[r2SCAN+U] Li4Mn8Fe3AlO16 (Pm, No. 6): bulk modulus = 99 GPa